gallium(II) sulfide (GaS) in R-3m by r2SCAN+rVV10 (remark: doubtful: it includes the strain energy of another functional's geometry) → formation energy -0.81 eV per atom [experiment: GaS (P63/mmc): formation enthalpy -46.4 kcal/mol, or -1.01 eV/atom (298 K, combustion calorimetry)]